DFT results

Formula	Space group	Method	Remark	Average volume per atom [Å³/atom]
TaNbCoSi2	Imm2, no. 44	GGA-PBEsol	doubtful: it relaxed to a cell whose proportions differ from the given one's by over 8%	13.8
Cs2SrZn2S4	C2/m, no. 12	MACE-MPA-0 (machine-learned potential)	-	29.0
CdHg4Se3Te2	Imm2, no. 44	Stillinger-Weber (force field)	-	30.3
CsK3Au4	Im-3m, no. 229	AM05	-	31.6
CuAsF5	C2/c	r2SCAN+D3(BJ)	not the ground state	13.2
Ca4FeMn2C5	C2/m, no. 12	GGA-PBEsol	-	15.8
Ti8AgPdZn2	I4/mmm, no. 139	GGA-PBEsol	-	15.9
CaHf4Zn5	P4/mmm	PET-MAD-S 1.6 (machine-learned potential)	-	18.7
NiNb2S4Se2	C2/m	rVV10	-	20.4
CdZn3SeS2Te	Imm2, no. 44	HSE06 hybrid DFT	-	24.2
Cu2InAlTe4	I-4, no. 82	r2SCAN+D4	-	28.5
Y2RhSn	P21/m, no. 11	GGA-PBEsol	-	24.0